According to r²SCAN, a Ga atom (bonded to 4 O; 3.43 Å from the defect) at an O vacancy holding one H (charge -1; as H on metal; the missing O was bonded to 2 Ga and 1 Zn; nearest metals Ga at 1.6 Å, Ga at 1.6 Å, Zn at 2.3 Å, Ga at 2.9 Å and Ga at 3.1 Å) in amorphous Ga-Zn mixed oxide with a molar Ga-to-Zn ratio of 5:1 (remark: such values missed their lab check; a learned potential made the glass; metals trap two of the electrons; the sign means little, as η is near 1) has a C_Q (e²qQ/h) of ⁷¹Ga of 11.5 MHz and an electric field gradient asymmetry parameter of 0.93.

At the HSE06 on r2SCAN geometries level, a Ga atom (bonded to 4 O; 3.14 Å from the defect) at interstitial H (charge +1; as a hydroxyl; nearest metals Ga at 2.4 Å, Zn at 2.4 Å, Ga at 2.6 Å, Ga at 3.1 Å and Ga at 3.3 Å) in amorphous Ga-Zn mixed oxide with a molar Ga-to-Zn ratio of 2:1 (remark: such values missed their lab check; a learned potential made the glass; the sign means little, as η is near 1) shows a C_Q (e²qQ/h) of ⁷¹Ga of -14.0 MHz.

At the r²SCAN level, a Ga atom (with a share of the trapped electrons; neighbours O at 1.88, 1.90 and 1.94 Å; nearest metal Ga at 2.37 Å; 1.02 Å from the defect) at an O vacancy with one H 3.0 Å away (charge -1; as H on metal; the missing O was bonded to 3 Ga; the metals nearest to the vacant site are Ga at 1.0 Å, Ga at 1.8 Å, Ga at 2.5 Å, Ga at 3.0 Å and Ga at 3.2 Å) in a-Ga2O3 (remark: such values missed their lab check; a learned potential made the glass; metals trap two of the electrons; includes a lasting rearrangement of the glass) shows a C_Q (e²qQ/h) of ⁷¹Ga of -24.9 MHz and an electric field gradient asymmetry parameter of 0.74.

At the LAK on r2SCAN geometries level, a Ga atom (bonded to 5 O; 3.97 Å from the defect) at interstitial H (charge -1; as a hydroxyl; nearest metals Ga at 2.6 Å, In at 2.7 Å, Ga at 2.8 Å, Ga at 2.9 Å and Ga at 3.2 Å) in amorphous In-Ga oxide (In:Ga = 1:5) (remark: such values missed their lab check; a learned potential made the glass; metals trap two of the electrons, and in HSE06 such forms are almost never as stable as charge +1; includes a lasting rearrangement of the glass; the sign means little, as η is near 1) shows a C_Q (e²qQ/h) of ⁷¹Ga of -21.8 MHz.